Simulation summary

Q: What does GGA-PBEsol give for MnFePtGa in F-43m (remark: without LO-TO splitting)?
A: The highest zone-center phonon frequency is 235 cm⁻¹.

Task: estimate the r²SCAN result for beta-HfMo$_{2}$O$_{8}$ (-2% biaxial strain in the (001) plane) (remark: without LO-TO splitting).
Answer: highest zone-center phonon frequency 1027 cm⁻¹